Calculated properties

Si0.5Ge0.5(100) 2×1 with a single H bonded to each dimer atom, etch step (*Ge)2(*SiH)GeH + HF(g) → (*Ge)2(*SiH)GeF + H2(g) (HF replacing H), periodic surface cell, 1.22 nm² in area / r2SCAN+rVV10 (remark: not checked against measurements; one random arrangement of the alloy) / adsorption energy before reaction (negative if bound) -0.24 eV / reaction energy (from the separated reactants to the separated products) -0.38 eV / reaction energy (from the separated reactants to the adsorbed products, before desorption) -0.44 eV / desorption energy of the gaseous product 0.05 eV
Si(100)(2×1) with two I atoms per dimer (one on each Si), etch step (*Si)2(*SiI)SiI + HI(g) → (*Si)(*SiI)SiI2 + *SiH (HI breaking the Si-Si back bond), simulation box with 1.18 nm² in-plane area / r2SCAN+rVV10 (remark: not checked against measurements; includes the strain of a crowded layer) / adsorption energy before reaction (negative if bound) -0.23 eV / reaction energy (from the separated reactants to the product) 1.43 eV
Br-terminated Ge(111), reaction H(g) + Br* → HBr(g) (abstraction by a radical) at a surface Ge atom, slab model with a 1.25 nm² lateral cell / HSE06-D3(BJ)//r2SCAN+rVV10 with a ωB97M-V cluster correction (remark: not checked against measurements) / adsorption energy before reaction (negative if bound) 0.03 eV / reaction energy (from the separated reactants to the separated products) -0.74 eV / reaction energy (from the separated reactants to the adsorbed products, before desorption) -1.12 eV / desorption energy of the gaseous product 0.38 eV
α-cristobalite SiO2(101) with 4.9 single silanols per nm², reaction O-H* + InCl3 → O-InCl2* + HCl (first ligand exchange), 1.63 nm² cell / HSE06-D3(BJ)//r2SCAN+rVV10 with a ωB97M-V cluster correction (remark: not checked against measurements) / adsorption energy before reaction (negative if bound) -1.41 eV / reaction energy (from the separated reactants to the separated products) -0.35 eV / reaction energy (from the separated reactants to the adsorbed products, before desorption) -0.73 eV / desorption energy of the gaseous product 0.39 eV
fluorinated (-111) surface of monoclinic HfO2 with 18.3 F atoms per nm², ligand transfer F* + SiCl4 → Cl* + SiFCl3, which hands Cl to a top Hf atom (originally bonded to 5 F and 3 O; already with 1 Cl in place of as many F), periodic surface cell, 1.31 nm² in area / r2SCAN+rVV10 (remark: not checked against measurements; the starting surface has a lower form; the surface is metastable, as it has a lower form) / adsorption energy before reaction (negative if bound) -0.46 eV / reaction energy (from the separated reactants to the separated products) 1.25 eV / reaction energy (from the separated reactants to the adsorbed products, before desorption) 0.29 eV / desorption energy of the gaseous product 0.96 eV
clean (101) surface of anatase TiO2, etch step HBr(g) → Br (on 1 Ti) + H (on 1 O) (HBr splitting its H-Br bond, starting over Ti and O), periodic surface cell, 1.16 nm² in area / RPBE//r2SCAN+rVV10 (remark: not checked against measurements) / adsorption energy before reaction (negative if bound) 0.05 eV / reaction energy (from the separated reactants to the product) -0.44 eV
(0001) surface of β-Si3N4 covered by 6.0 NH2 and 6.0 NH per nm², reaction N-H* + ZnEt2 → N-ZnEt* + C2H6 (first ligand exchange), slab model with a 1.50 nm² lateral cell / RPBE//r2SCAN+rVV10 (remark: not checked against measurements) / adsorption energy before reaction (negative if bound) 0.39 eV / reaction energy (from the separated reactants to the separated products) -0.46 eV / reaction energy (from the separated reactants to the separated products, at the best site found) -0.30 eV / reaction energy (from the separated reactants to the adsorbed products, before desorption) -0.27 eV / desorption energy of the gaseous product -0.19 eV
hydroxylated MgO(111) with 13.1 bridging OH per nm², reaction O-H* + MgCp2 → O-Mg(C5H5)* + CpH (first ligand exchange), slab model with a 0.91 nm² lateral cell / r2SCAN+rVV10 (remark: not checked against measurements) / adsorption energy before reaction (negative if bound) -1.51 eV / reaction energy (from the separated reactants to the separated products) -0.80 eV / reaction energy (from the separated reactants to the adsorbed products, before desorption) -1.17 eV / desorption energy of the gaseous product 0.37 eV
bare GaAs film surface, (110) orientation, reaction Hf(NMe2)4 → Hf(NMe2)3* + NMe2* (dissociative adsorption), slab model with a 1.35 nm² lateral cell / ωB97M-V//r2SCAN+rVV10 (remark: not checked against measurements) / adsorption energy before reaction (negative if bound) -2.22 eV / reaction energy (from the separated reactants to the product) -1.32 eV / reaction energy (from the separated reactants to the product, at the best site found) -1.80 eV
bare InN(10-10) surface, reaction B(C2H5)3(g) → B(C2H5)2* + C2H5* (dissociative adsorption; B(C2H5)2 goes to the N atom and C2H5 to the In atom) at two bonded surface atoms (bare In and bare N), slab model with a 1.61 nm² lateral cell / HSE06-D3(BJ)//r2SCAN+rVV10 (remark: not checked against measurements) / adsorption energy before reaction (negative if bound) -2.01 eV / reaction energy (from the separated reactants to the product) -3.10 eV
hydroxylated α-Al2O3(0001), with 5.1 terminal OH and 5.1 bridging OH per nm², reaction O-H* + Hf(NEtMe)4 → O-Hf(NEtMe)3* + HNEtMe (first ligand exchange), slab model with a 1.37 nm² lateral cell / RPBE//r2SCAN+rVV10 (remark: not checked against measurements) / adsorption energy before reaction (negative if bound) 0.60 eV / reaction energy (from the separated reactants to the separated products) -0.50 eV / reaction energy (from the separated reactants to the separated products, at the best site found) -0.63 eV / reaction energy (from the separated reactants to the adsorbed products, before desorption) 0.33 eV / desorption energy of the gaseous product -0.83 eV
4H-SiC(000-1) with all other sites capped by H, reaction N2(g) → N2* (addition to dangling bonds; one N atom bonds to each site) at two neighbouring top atoms (bare C and bare C), slab model with a 0.98 nm² lateral cell / rev-vdW-DF2//r2SCAN+rVV10 (remark: not checked against measurements) / adsorption energy before reaction (negative if bound) -0.11 eV / reaction energy (from the separated reactants to the product) -0.28 eV
fluorinated β-Ga2O3(010) with 11.6 F/nm², ligand transfer F* + SiCl4 → Cl* + SiFCl3, which hands Cl to a top Ga atom (originally bonded to 3 F and 2 O; already with 1 Cl in place of as many F), periodic surface cell, 1.37 nm² in area / RPBE//r2SCAN+rVV10 (remark: not checked against measurements; the surface is metastable, as it has a lower form) / adsorption energy before reaction (negative if bound) 0.66 eV / reaction energy (from the separated reactants to the separated products) -0.37 eV / reaction energy (from the separated reactants to the adsorbed products, before desorption) 0.15 eV / desorption energy of the gaseous product -0.52 eV